Calculated properties

| crystal | case | method | solute-to-nearest-Mo distance for the Y solute [Å] | Bader charge of the yttrium solute [e] | V_Voronoi of the Y solute [Å3] |
|---|---|---|---|---|---|
| Y at a Σ = 5 (001) twist boundary in bcc Mo | optimal segregation site, A = 0.99 nm² per solute atom | r²SCAN | 2.80 | 1.37 | 19.1 |